Computed values

* Ni2Ge [P63/mmc], Co substituting for Ni (14-fold site), 1 in 24: DFT-PBEsol DOS near EF (about ±0.4 eV) 0.586 states/eV per atom
* δ-Pd2Al3 [P-3m1], Cu substituting for Al (11-fold site), 16.7% Cu: optB88-vdW DOS near EF (about ±0.4 eV) 0.352 states/eV per atom
* Ti3PdPt2In3 [P-6, hexagonal]: DFT-r2SCAN DOS near EF (about ±0.4 eV) 0.454 states/eV per atom, spin polarization near the Fermi level 25.56 %, GH 54.99 GPa, isotropic Young's modulus in the Voigt–Reuss–Hill (VRH) scheme 146.0 GPa, maximum local spin moment 0.543 μ_B, ν (Hill average) 0.328
* V8W [I4/mmm, tetragonal], niobium substitutional on vanadium (14-fold site), substituted fraction x = 1/24: HSEsol DOS near EF (about ±0.4 eV) 0.999 states/eV per atom
* Pt2Sn3 [P63/mmc], W substituting for Sn (10-fold site), 16.7% W: DFT-r2SCAN DOS near EF (about ±0.4 eV) 0.465 states/eV per atom
* Mn3SnGe2 [P6/mmm, hexagonal], aluminum substitutional on tin, substituted fraction x = 1/6: vdW-DF2 DOS near EF (about ±0.4 eV) 0.721 states/eV per atom, spin polarization near the Fermi level -0.30 %, total spin magnetic moment of the cell 34.29 μ_B, maximum local spin moment 2.137 μ_B
* AsTe [Fm-3m, cubic]: r²SCAN+rVV10 DOS near EF (about ±0.4 eV) 0.497 states/eV per atom
* Nb5Se2 [I4/mmm, tetragonal], antimony substitutional on niobium (8-fold site), substituted fraction x = 1/25: r²SCAN+D3(BJ) DOS near EF (about ±0.4 eV) 0.654 states/eV per atom